Simulation summary

Q: What does r2SCAN give for the (11-20) surface of BaSrPBr in R3m (6.8 Å film)?
A: The electron affinity is 2.08 eV.

Task: estimate the PBEsol result for a (100) slab of BaGe$_{2}$Ru$_{2}$ in #70 (7.9-Å-thick slab).
Answer: mean density of states in a window of roughly ±0.2 eV centred on E$_{F}$ 0.822 states/eV per atom

Task: estimate the PET-MAD-S 1.6 (machine-learned potential) result for Cd$_{3}$LaMgSr$_{3}$ in #139.
Answer: cell volume per atom 32.5 Å^3/atom

Task: estimate the HISS result for the (010) surface of CoAsS in Pmn21 (9.1 Å film).
Answer: calculated band gap 0.00 eV
When bulk CoAsS (cobaltite, Pca21) is measured, the band gap is 0.5 eV.